Calculations on Ag$_{5}$GaTe$_{6}$ in C2/m with r²SCAN+rVV10 yield a Bader volume averaged over Ag sites of 19.7 Å3, a Bader volume averaged over Ga sites of 15.6 Å3 and a Bader volume averaged over Te sites of 30.0 Å3.

With DFT (r2SCAN), we obtain for Ta$_{2}$V$_{3}$B$_{6}$ in Cmmm a Bader volume averaged over Ta sites of 12.6 Å3, a Bader volume averaged over V sites of 8.9 Å3 and a Bader volume averaged over B sites of 8.8 Å3.

With DFT (r2SCAN), we obtain for Ca2La3Pt2 in C2/m a Bader volume averaged over Ca sites of 19.1 Å3, a Bader volume averaged over La sites of 34.6 Å3 and a Bader volume averaged over Pt sites of 40.5 Å3.

With DFT (r2SCAN), we obtain for LaRh$_{3}$As in I4mm a Bader volume averaged over La sites of 20.0 Å3, a Bader volume averaged over Rh sites of 18.4 Å3 and a Bader volume averaged over As sites of 15.9 Å3.

Calculations on Zr$_{4}$MnNi in I422 with DFT (r2SCAN) yield a Bader volume averaged over Zr sites of 19.0 Å3, a Bader volume averaged over Mn sites of 19.3 Å3 and a Bader volume averaged over Ni sites of 20.0 Å3.

With DFT (r2SCAN), we obtain for Ti$_{3}$CO$_{2}$ in Fddd a Bader volume averaged over Ti sites of 8.4 Å3, a Bader volume averaged over C sites of 12.0 Å3 and a Bader volume averaged over O sites of 11.2 Å3.

With DFT (r2SCAN), we obtain for Mg$_{2}$Pt$_{5}$Si in Pbam a Bader volume averaged over Mg sites of 4.8 Å3, a Bader volume averaged over Pt sites of 19.7 Å3 and a Bader volume averaged over Si sites of 9.7 Å3.

Calculations on Rb$_{3}$LaO$_{3}$ in Imma with DFT (r2SCAN) yield a Bader volume averaged over Rb sites of 28.4 Å3, a Bader volume averaged over La sites of 22.4 Å3 and a Bader volume averaged over O sites of 19.3 Å3.